Computed values

crystal	symmetry	case	method	maximum first-shell Ru–neighbour separation r_max [Å]	mean transverse normal strain [%]
Co5MoRuW	C2, monoclinic	-2.4% uniaxial strain along [010]	r2SCAN meta-GGA	2.607	0.653